Task: estimate the r2SCAN result for CsOsIrP2 in I-4m2, No. 119.
Answer: interband ε2 (3 eV) 11 and interband ε2 (5 eV) 4.8

Q: What does r2SCAN+rVV10 give for La4BiTe3 in I4/mmm, No. 139?
A: The bulk modulus is 59 GPa.